First-principles data

According to derived from the Bethe-Salpeter equation (on r²SCAN's bands) and from G0W0 with the Bethe-Salpeter equation (from r²SCAN), triclinic Se₂S₄O₆F₂ (P-1) has a ratio of the singlet-triplet splitting to the singlet's energy of 40 %.
According to derived from the Bethe-Salpeter equation (on r²SCAN's bands) and from G0W0 with the Bethe-Salpeter equation (from r²SCAN), triclinic As₃Cl₇ (P-1) has a ratio of the singlet-triplet splitting to the singlet's energy of 57 %.